Compound  Symmetry  Case  Method  Isotropic ¹³C hyperfine coupling constant [MHz]  b(¹³C) (where A∥ = a + 2b) [MHz]  Voronoi atomic spin population ρ [electrons]
4H-silicon carbide  -  beryllium replacing silicon complexed with germanium replacing silicon, 4H polytype, charge -1, spin 1/2, on the hexagonal site of Si and the hexagonal site of Si, about C1 symmetry, nucleus: C with 4 Si at 1.88 to 1.90 Å, 2.97 Å from the atom with the most spin, mean of 2 alike  DD-PBE0 on HSE06 geometries  9.20  4.15  0.037
carbon  Fd-3m  substitutional ruthenium atom, charge +1, spin 1/2, about D2d symmetry, nucleus: C with 4 C at 1.51 to 1.56 Å, 2.58 Å from the atom with the most spin, mean of 8 alike  DD-PBE0 on HSE06 geometries  6.98  1.47  0.006